{"formula": "Ba7CaIr2O12", "sg": "R32, #155", "xc": "r²SCAN", "stiffness matrix element C11 [GPa]": 143, "stiffness matrix element C12 [GPa]": 72.9, "stiffness matrix element C13 [GPa]": 62.2, "stiffness matrix element C33 [GPa]": 188, "stiffness matrix element C44 [GPa]": 45.1, "stiffness matrix element C14 [GPa]": 1.6}
{"formula": "CsSr2TaO5", "sg": "Immm, #71", "xc": "r²SCAN", "splitting of the top two valence bands [eV]": 0.09}